First-principles data

## breaking of the W-O bond in a cluster model of WO3, WO2(OH)-OWO2OH, on reaction with H2SO4 in the aqueous phase, route starting with metal binding of the new group, in 1 M pre-associated etchant with 3 extra explicit solvent waters
PBE0-D3(BJ)/SMD//B3LYP-D4 results
remark: this method missed its lab check; includes the metal's uptake of water; the metal may hold too few waters; forms with a further bridge, which can be much lower, were left out
Gibbs free energy of the product complex relative to the separated reactants at 25 °C: 2.2 kJ/mol